[DFT-r2SCAN] RhSi in Pnma, interstitial P, another low site, P takes a site of Si and pushes that atom out, P next to 6 Rh and 2 Si, host Si displaced off the lattice sites, 0.07 Å from the nearest ideal Si site: lowest of the three local vibrational mode energies of P (host atoms fixed) = 35 meV, intermediate ħω of the three localized P modes in a rigid host lattice = 40 meV, highest P vibrational frequency ħω in the rigid-lattice approximation = 44 meV